W₂Ge₃ (#139)
functional: DFT-LDA
density of states N(E) averaged over approximately EF ± 0.2 eV: 0.503 states/eV per atom